Calculated properties

We ran MS1 on vanadium trifluoride [Pm-3m, No. 221] and found that its net spin moment is 0.50 μB per atom.
We ran r2SCAN on Sc5Al2N7 [R-3m] (+1% biaxial strain in the (0001) plane) and found that its average volume per atom is 10.7 A^3/atom.
We ran HSE06 on ordered Ba$_{0.75}$Ca$_{0.25}$ [Pm-3m, No. 221] and found that its average volume per atom is 62.1 A^3/atom.
When Ag3Ge [Pm-3m] is calculated with rev-vdW-DF2, the average volume per atom is 17.8 A^3/atom.
We ran r2SCAN on Ru$_2$NiAl$_3$ [P-3m1, No. 164] (at a pressure of 5 GPa) and found that its frequency of the lowest Γ-point optical mode (negative values denote imaginary frequencies) is 202.5 cm^-1.
When V$_2$AgPd$_5$ [I4/mmm, No. 139] (with the lattice vectors of V$_2$NiPd$_5$) is calculated with PBEsol, the density of states N(E) averaged over approximately E$_F$ ± 0.2 eV is 1.050 states/eV per atom, the degree of spin polarisation around E$_F$ is 93.91 % and the largest atomic spin magnetic moment is 1.621 μ_B.
We ran BEEF-vdW on Ag$_2$In [R3m, No. 160] (remark: doubtful) and found that its average Fermi velocity is 10.21 10⁵ m/s.
When PdMn$_3$B$_2$ [Fmm2, No. 42] is calculated with PBEsol, the frequency of the lowest Γ-point optical mode (negative values denote imaginary frequencies) is -69.80 cm^-1.
We ran TM on HfPtS$_2$Se$_2$ [C2/m, No. 12] (remark: doubtful: the gap is so narrow that the bands may be inverted) and found that its m$_e$* is 0.28 m_0.
We ran r2SCAN on L12-ordered Ni$_3$Co and found that its calculated density is 9.192 g/cm^3, its mean distance to the closest neighbouring atom is 2.467 angstrom, its a-axis lattice constant is 3.489 angstrom and its ⟨d⟩ from the Co site to its 12 NNs is 2.467 angstrom.
We ran PET-MAD-S 1.6+D3(BJ) (machine-learned potential) on gallium(III) antimonide and found that its average volume per atom is 28.4 A^3/atom.
When Sc2S [P63mc] is calculated with r2SCAN+D3(BJ)-ATM, the average volume per atom is 20.4 A^3/atom.
When ScZn$_2$Al [P4/mmm, No. 123] is calculated with LDA, the density of states N(E) averaged over approximately E$_F$ ± 0.2 eV is 0.594 states/eV per atom and the average Fermi velocity is 5.448 10⁵ m/s.
When CaC$_2$N$_2$Se$_2$ [C2/c, No. 15] (uniaxially strained by +1.2% along [010]) is calculated with HSE06, the average volume per atom is 19.4 A^3/atom.
We ran PET-MAD-S 1.6 (machine-learned potential) on Sc2GaC [R3m] (remark: without LO-TO splitting) and found that its ω$_{max}$(Γ) is 540 cm^-1.
When NaLiCdO2 [C2/m] is calculated with MACE-MPA-0+D3(BJ) (machine-learned potential), the average volume per atom is 13.0 A^3/atom.